Task: estimate the DD-r2SCAN result for C_{i} in beta-Si3N4 (space group P6_3/m, No. 176) (net spin moment: 1 μB for charge -3, 0 μB for charge -4, metastable defect configuration for charge -3) (remark: one charge is never the lowest (negative U); the same atoms are lower as another defect; an unsure charge correction).
Answer: ΔQ (-3/-4) 1.55 amu^½ Å and maximum ionic displacement between the -3 and -4 charge states 0.22 Å